- LaAuO3 in Ama2, No. 40: DFT-PBEsol formation energy -2.0 eV per atom
- Al3NiRh in P3m1, No. 156: PET-OMat-S (machine-learned potential) formation energy -0.7 eV per atom
- YGa12 in Fm-3m: DFT-PBEsol density of states within about 0.4 eV of the Fermi level 0.212 states/eV per atom, shear modulus (Hill average) 18.31 GPa, Young's modulus (Hill average) 49.48 GPa, elastic constant C11 64.33 GPa, elastic constant C12 50.88 GPa, elastic constant C44 34.83 GPa
- Ba2PH in P4/nmm: DFT-PBEsol elastic constant C13 16.91 GPa, elastic constant C33 97.85 GPa, elastic constant C44 10.36 GPa, Poisson's ratio (Hill average) 0.326